Calculated properties

zinc blende Si0.5Ge0.5 | GFN1-xTB (tight binding) | longitudinal acoustic velocity (polycrystalline average): 5.963 km/s | transverse acoustic velocity vT in polycrystalline form: 3.290 km/s | Debye temperature ΘD from the average sound velocity: 383.0 K